formula  symmetry  theory  remark  ΔE_mix vs. I4mm Ru2NiAl2 and I4mm Ru2PdAl2 [meV per atom]
Ru4NiPdAl4  Amm2  r2SCAN+rVV10  doubtful: the cell and its end members may not have kept one structure  21.29